Ga₂Se₂Te (space group I4₁md, no. 109), arsenic substitutional on selenium, 1 of 12 replaced
functional: r2SCAN meta-GGA
lattice parameter a: 7.317 angstrom
cell length c: 10.91 angstrom
average bond length at the dopant site (3 nearest neighbors): 2.440 angstrom
relative variation of the volume per atom: 0.043 %

BaZn₃Ga₄ intermetallic (space group P4/mmm, no. 123), germanium substitutional on gallium, 1 of 16 replaced
functional: r2SCAN meta-GGA
lattice parameter a: 4.455 angstrom
cell length c: 8.146 angstrom
average bond length at the dopant site (5 nearest neighbors): 2.651 angstrom
relative variation of the volume per atom: 0.053 %

Ca₂MgCu₃Sn₄ intermetallic (space group C222, no. 21), lithium substitutional on copper (8-fold site), 1 of 9 replaced
functional: DFT (PBEsol)
lattice parameter a: 6.143 angstrom
lattice constant b: 6.160 angstrom
cell length c: 11.59 angstrom
average bond length at the dopant site (8 nearest neighbors): 2.974 angstrom
relative variation of the volume per atom: 1.284 %

Pt5Se8Te2 (space group P3m1), Sb substituting for Se (site 5 of 8), 1 in 24
functional: r²SCAN+D3(BJ)
lattice parameter a: 3.815 angstrom
cell length c: 25.64 angstrom
average bond length at the dopant site (3 nearest neighbors): 2.640 angstrom
relative variation of the volume per atom: -0.331 %